Calculations on tetragonal Al4 As1 Ba2 Si3 [#115] with PBEsol yield a near-Fermi-level density of states (DOS, window half-width ≈ 0.2 eV) of 0.328 states/eV per atom, a Hill shear modulus of 32.40 GPa, an E_VRH of 83.01 GPa, an elastic tensor component C11 of 100.7 GPa, an elastic tensor component C12 of 55.68 GPa and an elastic tensor component C13 of 33.60 GPa.
Calculations on HgMnSe2 [R3m] with r²SCAN+rVV10 (remark: not the ground state) yield a net spin moment of 1.2 μB per atom.
With MS2, we obtain for tetragonal Ca1 Ir2 Ti1 [#123] a near-Fermi-level density of states (DOS, window half-width ≈ 0.2 eV) of 0.394 states/eV per atom.
With EAM (force field), we obtain for monoclinic Mo3 Ta1 Ti2 [#10] a volume per atom of 17 A^3/atom.